{"formula": "reaction TaCp(CO)4* → TaCp(CO)3* + CO* on N-terminated ε-TaN(10-11)", "xc": "optB88-vdW//rev-vdW-DF2", "remark": "this method puts whole depositions too far uphill", "ΔE_rxn (species adsorbed separately) [eV]": -2.19}
{"formula": "amorphous In-Ga-Zn oxide (In:Ga:Zn = 1:1:2)", "case": "Zn atom (bonded to 4 O; 3.82 Å from the defect) at interstitial H (charge +1; as a hydroxyl; nearest metals Zn at 2.4 Å, Zn at 2.6 Å, Zn at 2.8 Å, Ga at 2.9 Å and In at 3.0 Å)", "xc": "HSE06 on r2SCAN geometries", "remark": "such values missed their lab check; a learned potential made the glass; includes a lasting rearrangement of the glass", "⁶⁷Zn quadrupole coupling constant (C_Q) [MHz]": 20.7}
{"formula": "SiHI(CH3)2 + HI → SiHI2CH3 + CH4 TS (protolysis, gas phase)", "case": "singlet PES", "xc": "ωB97X-D3(BJ)", "modulus of the imaginary frequency ω‡ [cm-1]": 252, "length of the additional Si-H bond between the two reactants [Å]": 1.80, "Si-H MBO (additional reactant–reactant bond)": 0.20, "sum of Hirshfeld charges on the atoms of the first reactant [e]": 0.29}
{"formula": "N2H4 on amorphous HfO2 (6.7 F per nm²)", "case": "0.84 intact molecules per nm²", "xc": "HSE06-D3//r2SCAN+rVV10", "remark": "not checked against measurements; one small patch, and a learned potential made the glass; the surface is metastable, as it has a lower form; a bond of the surface opens", "adsorbate binding energy Eb (more negative = stronger binding) [eV]": -1.77}